{"formula": "pentatitanium trisilicide", "sg": "P63/mcm, hexagonal", "case": "off-stoichiometric, +0.2 at.% Si", "xc": "RPBE + dilute-defect thermodynamics", "remark": "the same calculation in r2SCAN missed its lab check on diffusion in compounds", "Q_eff (Si vacancy, ∥ c, 300 °C), formation plus migration [eV]": 5.54, "Q_eff (Ti vacancy, ∥ c, 300 °C), formation plus migration [eV]": 3.13, "apparent c-axis diffusion activation energy at 300 °C, Ti antisite–vacancy complex mechanism, formation plus migration [eV]": 9.12, "Q_eff for c-axis diffusion via divacancies at 300 °C, E_f + E_m [eV]": 5.64, "c-axis effective activation energy for diffusion mediated by Si interstitials at 300 °C, E_f + E_m [eV]": 2.37, "c-axis effective activation energy for diffusion mediated by Ti interstitials at 300 °C, E_f + E_m [eV]": 4.14}
{"formula": "product complex of the gas-phase silylation Ru(EtCp)(dmpd) + SiH4 → Ru(SiH3)(dmpd) + EtCpH", "case": "singlet; EtCpH: 1-ethylcyclopentadiene, dmpd: 2,4-dimethylpentadienyl", "xc": "r2SCAN-D4//ωB97X-D3(BJ)", "remark": "not checked against measurements", "H_rel (298 K, separated reactants as zero) [kJ/mol]": 0.2}
{"formula": "the gas-phase reaction Ru(C2Me2)(CO)4 → Ru(CO)4 + butyne", "case": "C2Me2: 2-butyne, butyne: 2-butyne", "xc": "a collision-limit estimate on CCSD(T)//PBE0-D3(BJ)", "remark": "not checked against measurements", "upper bound on log10(k∞/s⁻¹) at 200 °C": 6.8, "upper bound on log10(k∞/s⁻¹) at 300 °C": 8.9, "upper bound on log10(k∞/s⁻¹) at 400 °C": 10.4}
{"formula": "RhCl(CO) on the (111) surface of rhodium precovered with 7.9 oxygen atoms per nm²", "case": "in-plane cell area 1.01 nm²", "xc": "r2SCAN+rVV10//rev-vdW-DF2", "remark": "the same calculation in rev-vdW-DF2 missed its lab check on clean surfaces; the layer rearranges into a higher form than its reference, and a lower one may exist; the search may have missed a lower arrangement of the layer; the slab's lower magnetic state isn't used", "formation energy with Rh(s), CH4(g), H2O(g), HCl(g) and H2(g) as reference species [eV]": 1.98, "coverage-induced change in adsorption energy from the clean surface (positive if weaker) [eV]": 1.61}
{"formula": "first intermediate in the aqueous cleavage of the Si-Si bond of Si(GeH3)2(OH)-SiH3 (a cluster model of SiGe) by HF2⁻", "case": "3 further explicit waters, etchant at 1 mol/L, associative path; at this point: adduct", "xc": "B3LYP-D4/C-PCM", "r(Si–Si_leaving) [Å]": 2.349, "new-bond length d(Si–F) [Å]": 1.815, "entering group–reaction centre–leaving group bond angle [deg]": 87}
{"formula": "Al solute at a Σ7 (111) twist boundary in fcc Cu", "case": "substitutional at the most open Cu site, one solute per 1.16 nm²", "xc": "r2SCAN", "remark": "this method missed its lab check", "solute segregation energy, referenced to a substitutional site in bulk Cu (negative values favour segregation) [eV]": -0.01}
{"formula": "β-gallium oxide", "case": "Sr_Ga defect, 4i Wyckoff site, 6 O neighbours, mean distance 2.00 Å", "xc": "r2SCAN", "QTAIM charge of the Sr atom with the defect in the -1 charge state [e]": 1.57}
{"formula": "clean W(110)", "case": "C atom (bonded to 3 F and C; C-F 1.34 to 1.35 Å, C-C 1.51 Å) of intact adsorbed hexafluoroacetylacetone (enol), at a coverage of 0.88/nm²", "xc": "RPBE ΔSCF on r2SCAN+rVV10 geometries", "remark": "not checked against measurements", "core-level C 1s binding-energy shift (relative to C bonded to 3 F and C in gaseous Hhfac, 1.32, 1.34, 1.35 and 1.54 Å from its heavy neighbours, after adding the adsorbate-free surface's work function) [eV]": -2.47}
{"formula": "aqueous Ga-P scission with OH⁻ as the etching species (Ga(OH)2(H2O)-PH2 cluster for GaP)", "case": "6 extra explicit H2O, [etchant] = 1 M, hydrolysis pathway", "xc": "PBE0-D3(BJ)/SMD//B3LYP-D4", "remark": "this method missed its lab check; includes the metal's uptake of water; the metal may hold too few waters", "relative Gibbs energy of the pre-reactive complex (25 °C, separated reactants as zero) [kJ/mol]": -62.1, "Gibbs energy of the first transition state relative to the separated reactants (Ga-P breaks, 25 °C) [kJ/mol]": 22.5, "Gibbs energy of the intermediate relative to the separated reactants (with the bond broken and no new group other than water on the metal, 25 °C) [kJ/mol]": 13.0, "Gibbs free energy of the product complex relative to the separated reactants at 25 °C [kJ/mol]": -56.3}
{"formula": "an extra Cu atom in organosilicate glass (SiCOH) with one methyl group to each Si", "case": "Fermi level at mid-gap", "xc": "r2SCAN+rVV10 on r2SCAN geometries", "remark": "not checked against measurements; the glass is a bond-switching model", "charge state with the lowest formation energy [e]": 1}
{"formula": "amorphous In-Zn oxide (In:Zn = 1:3)", "case": "Zn atom (bonded to 4 O at 1.95 to 2.14 Å), defect-free, quenched sample 1", "xc": "r2SCAN", "remark": "such values missed their lab check; a learned potential made the glass", "electric quadrupole interaction constant C_Q(⁶⁷Zn) [MHz]": 20.7, "quadrupolar asymmetry parameter η_Q": 0.71}
{"formula": "a-SiO2 (4.1 OH/nm²)", "case": "reaction O-H* + IMe → O* and (IMe·H)* (IMe = 1,3-dimethylimidazol-2-ylidene), A = 1.45 nm² per cell", "xc": "optB88-vdW//r2SCAN+rVV10", "remark": "not checked against measurements; one patch of a glass that a learned potential made; the reference surface relaxed to a lower form; the slab has a lower form", "E(adsorbed products) − E(separated reactants) [eV]": -2.38}
{"formula": "one added water molecule (whole or as two hydroxyls) in amorphous In-Ga oxide (In:Ga = 1:2)", "case": "at a site beside a void where it rests at charge 0 as two hydroxyls, with O bonded to In at 2.12 Å, In at 2.17 Å, and O bonded to Ga at 1.93 Å, In at 2.19 Å", "xc": "HSE06", "remark": "a learned potential made the glass; not checked against measurements, and a related check on crystals missed; one site in one model", "energy of two hydroxyls relative to the intact molecule [eV]": -0.19}
{"formula": "amorphous silicon oxyfluoride (SiOF) whose F atomic fraction is 7% (represented by Si36F8O68)", "case": "reaction Si-O + H2 → Si-H + H-O of one molecule with one Si-O bond, for one representative 1.62 Å Si–O bond, attacked Si coordinated by 4 O, leaving O by 2 Si, Si–O–Si angle 150°", "xc": "PBE0-D3(BJ) on r2SCAN+rVV10 geometries", "remark": "the glass is a bond-switching model", "computed E_LUMO − E_HOMO at Γ for the starting cell without the molecule [eV]": 8.47, "computed cell bandgap at the Γ point with the molecule adjacent, prior to reaction [eV]": 8.51, "computed transition-state band gap at Γ [eV]": 7.46, "computed Γ-point electronic gap of the cell in the reaction's final state [eV]": 8.18}
{"formula": "O vacancy close to the interface between SiO2 and 4H-SiC(11-20)", "case": "2-coordinated site (all Si) in amorphous SiO2, 3.9 Å away from interface 1", "xc": "HISS", "remark": "one site in one model; not converged with the cell's size; the same calculation in HSE06 missed its lab check", "effective Hubbard correlation energy U of the defect at charge +1 [eV]": -2.07}
{"formula": "α-silicon nitride", "sg": "P31c, trigonal", "case": "Cr_i defect", "xc": "DD-RSH-CAM", "remark": "a lower state may be missing; less sure for a partly filled d or f shell; this method missed its lab check", "ε(+2/+1) − E_v [eV]": 2.85, "E_c − ε(+2/+1) [eV]": 4.41, "ε(+1/-3) − E_v [eV]": 6.03, "E_c − ε(+1/-3) [eV]": 1.22}